Simulation summary

We ran DFT (PBEsol) on a (0001) film of Fe2Co2Ge (with a thickness of about 12 Å, orientation given in the ordered crystal's own axes) and found that its work function is 4.2 eV. We ran OFR2 on Y3CoTe (010) (P2_1/m) (9.7-Å-thick slab) and found that its work function is 3.1 eV. When a sheet of indium zinc sulfide (R3m) (2L) is calculated with v2-sregTM (remark: doubtful), the work function is 3.6 eV. We ran PBEsol+SOC on the (101) surface of Co2TlSe2 (I4/mmm) (3.6 Å film) and found that its work function is 4.5 eV. When CoCuSn6 (10-10) (R-3) (8.8-Å-thick slab) is calculated with HSE06 hybrid DFT, the work function is 4.2 eV. When HfNb11 (010) (Cmmm) (13.9-Å-thick slab) is calculated with AM05, the work function is 4.1 eV. We ran r2SCAN meta-GGA on the (010) surface of TiFeSi (Pnma) (5.8 Å film) and found that its work function is 4.6 eV. When CaMnSb2 (100) (P4/nmm) (8.6-Å-thick slab) is calculated with HISS (remark: not the ground state; doubtful), the work function is 4.1 eV. When Ti3Pt2PdZn2Al (010) (Amm2) (12.8-Å-thick slab) is calculated with HISS, the work function is 4.5 eV. When Y7Pt2Se2 (010) (Imm2) (22.6-Å-thick slab) is calculated with r2SCAN+SOC, the work function is 3.5 eV. When Mg5Y (10-10) (R32) (4.8-Å-thick slab) is calculated with r2SCAN meta-GGA, the work function is 3.6 eV. When a Cl atom occupying a S lattice site (3-fold site) in a sheet of zirconium trisulfide (doped with 16.7% chlorine) is calculated with DFT (PBEsol) (remark: doubtful: the k-mesh, or the interpolation on it, may be too coarse), the work function is 5.0 eV. When Ca2Pd2Ga (010) (C2/c) (11.3-Å-thick slab) is calculated with r2SCAN+D3(BJ), the work function is 3.3 eV. When Ti2TaFe (110) (P4/mmm) (8.4-Å-thick slab) is calculated with BEEF-vdW, the work function is 4.4 eV. When Ti3Ni3GeSi2 (10-10) (P-62m) (5.3-Å-thick slab) is calculated with HSE06 hybrid DFT, the work function is 3.5 eV. We ran DFT (PBEsol) on ordered Ba0.5Ca0.5PtGa (11-20) (P-3m1) (8.8-Å-thick slab) and found that its work function is 3.1 eV. When a (100) film of Zr2Ge (about 8 Å thick) is calculated with HSEsol, the work function is 3.6 eV. When a (110) film of Ca3Ga4Si2 (approximately 8 Å thick, indexed in the ordered unit cell, with Y on the outermost Ca sites) is calculated with HSE06 hybrid DFT (remark: doubtful: this k-mesh is coarse for a metal), the work function is 4.3 eV. When a (10-11) film of IrRh2In4 (approximately 8 Å thick, indexed in the ordered unit cell, with Al on the outermost In sites) is calculated with DFT (PBEsol), the work function is 4.2 eV. We ran HSE06 hybrid DFT on the (110) surface of TaW2Mo (P4mm) (9.0 Å film) and found that its work function is 4.8 eV. When YPd2Sn (110) (Fm-3m) (4.7-Å-thick slab) is calculated with HISS (remark: doubtful), the work function is 3.3 eV. We ran HISS on Y3RhNi (010) (P2_1/m) (5.9-Å-thick slab) and found that its work function is 2.7 eV. When the (110) surface of InSn2Te4 (I-42d) (11.1 Å film) is calculated with MS-PBEl (remark: doubtful), the work function is 4.5 eV. We ran r2SCAN+SOC on the (101) surface of Hf4MoGe3 (I4/mcm) (9.3 Å film) and found that its work function is 3.8 eV. We ran HISS on SrIn5 (11-20) (P6/mmm) (10.3-Å-thick slab) and found that its work function is 3.6 eV. We ran optPBE-vdW on Cu8Se (100) (I4/mmm) (3.9-Å-thick slab) (remark: doubtful: the cells may differ in a second way, such as a distortion that only some of them made, so their differences needn't come from the stated change) and found that its work function is 4.3 eV. We ran r2SCAN+SOC on YAuCuSi2 (100) (I-4m2) (10.1-Å-thick slab) and found that its work function is 4.2 eV. We ran DFT (PBEsol) on TaVN (11-20) (P3m1) (6.0-Å-thick slab) and found that its work function is 3.7 eV. We ran r2SCAN meta-GGA on CaPdNiAl5 (010) (Imm2) (10.9-Å-thick slab) and found that its work function is 4.1 eV. When the (110) surface of TiFeCoSn (F-43m) (6.3 Å film) is calculated with SOGGA (remark: doubtful), the work function is 4.6 eV. We ran DFT (PBEsol) on a (110) film of RuPtNi2Al2 (approx. thickness 8 Å, Ge instead of the outermost Al) and found that its work function is 5.0 eV. When the (110) surface of Pd4AuSn (C2/m) (14.2 Å film) is calculated with HISS, the work function is 4.7 eV.